Calculations on In3GaSb4 in Pm with PET-MAD-S 1.6+D3(BJ) (machine-learned potential) yield a lowest zone-center optical phonon frequency (negative if imaginary) of 32.76 cm^-1.
Calculations on Heusler MnPd2In (pressurized to 5 GPa) with DFT-LDA yield a calculated bandgap energy of 0.00 eV.
Calculations on CsInW2O8 in P-3m1 (-2% biaxial strain in the (10-10) plane) with GLLB-SC yield a calculated bandgap energy of 7.29 eV.
Calculations on C1 Ga2 O1 in P-4m2 with HSE yield a calculated minimum direct band gap of 1.957 eV.
With HSE, we obtain for S1 Se1 Si2 Zr2 in P4mm a calculated bandgap energy of 0.00 eV.
With HSE, we obtain for Au2 K1 Sb1 Se4 in I-42m (constrained to the KAg2SbSe4 lattice) (remark: without LO-TO splitting) a maximum zone-center phonon frequency (no LO-TO splitting) of 240 cm^-1.
With HSE, we obtain for Sb2 Sn1 Zn1 in I-42d a calculated bandgap energy of 0.48 eV. In the lab, it shows a band gap of 0.4 eV (chalcopyrite).
With BEEF-vdW, we obtain for Al5 Rh2 Ru3 in P2/m a volume per atom of 13.6 Å³/atom.
Calculations on Ag1 Sc1 Y1 Zn1 in P4mm with r²SCAN yield a volume per atom of 21.1 Å³/atom.
Calculations on Al1 Ge1 Sc1 in P2_1/m with GGA-PBEsol yield a density of states within about 0.4 eV of the Fermi energy of 0.346 states/eV per atom.
Calculations on MgScSn2 in P4/mmm with HSE yield a density of states within about 0.2 eV of the Fermi energy of 0.458 states/eV per atom.
With PET-OMAD-S (machine-learned potential), we obtain for Al2 Rh1 Ti1 in P-6m2 a shear modulus (VRH average) of 75.04 GPa, a modulus of elasticity (Hill average) of 187.3 GPa, a C11 of 191.2 GPa, a C12 of 55.24 GPa, a C13 of 101.4 GPa and a C33 of 246.6 GPa.
With GGA-PBEsol, we obtain for Te1 Zn1 in Pnma (remark: doubtful: the cell may not be fully relaxed) a mean high-frequency relative permittivity of 7.617, a direction-averaged lattice contribution to the thermal conductivity at room temperature of 2.656 W m-1 K-1 and a directionally averaged lattice thermal conductivity at room temperature without isotope scattering of 2.688 W m-1 K-1. Experiment gives Te1 Zn1 (F-43m) an electronic permittivity of 7.3 (optical dielectric constant) and a thermal conductivity of 0.18 W/(cm K), or 18 W/(m K) (300 K, lattice part).
With rSCAN, we obtain for Co3 Te4 V1 in P-43m a volume per atom of 22.2 Å³/atom.
With DFT-LDA, we obtain for Ag1 Cu1 Ga2 Se4 in I-4 (remark: doubtful: the gap is so narrow that the bands may be crossed or inverted) a calculated bandgap energy of 0.12 eV.
With optB86b-vdW, we obtain for N1 Pt1 Ti3 in Pmmm a density of states within about 0.2 eV of the Fermi energy of 0.893 states/eV per atom.
With WC, we obtain for Ca1 Cu2 S4 Si1 in I-42m an effective mass of electrons of 0.22 m_e.
With HSE, we obtain for Ba1 Ca1 O8 W2 in I-4 a calculated bandgap energy of 5.38 eV.
With GGA-PBEsol, we obtain for Hg3 Te5 Zn2 in R3m a shear modulus (VRH average) of 16.59 GPa, a modulus of elasticity (Hill average) of 44.24 GPa, a C11 of 68.74 GPa, a C12 of 32.27 GPa, a C13 of 29.59 GPa and a C33 of 79.35 GPa.
With BEEF-vdW, we obtain for Nb1 Te4 W1 in P2/m a volume per atom of 27.7 Å³/atom.
Calculations on H6 Ir1 K1 Na1 Rb1 in F-43m with PET-OMat-S+D3(BJ) (machine-learned potential) yield a volume per atom of 14.2 Å³/atom.
With SevenNet-0 (machine-learned potential), we obtain for Hf2 Si6 Ta1 in C222 a lowest zone-center optical phonon frequency (negative if imaginary) of 78.32 cm^-1.
With r²SCAN, we obtain for Br1 Cl5 Cs2 Mn1 in I4mm (remark: doubtful) an effective mass of electrons of 1.06 m_e.
With DD-RSH-CAM, we obtain for Br6 Ge1 Rb1 Sc1 in P312 a calculated bandgap energy of 5.42 eV.